N_O near the a-Al2O3/a-InGa3Zn2O8 interface, z = 1.8 Å into a-Al2O3 (z = 0 at interface 1), bonding neighbors: 2 Al, 1 Ga | HSE06 hybrid DFT (remark: one site in one model; this method missed its lab check; includes rebonding) | unrelaxed trap level (0 → +1, initial-state geometry) above the valence band top of amorphous InGa3Zn2O8: 0.15 eV | Franck-Condon shift in the final state of the 0 → +1 charge transition: 1.77 eV | 1D configuration coordinate offset ΔQ, charge states +1/0: 7.1 amu^½ Å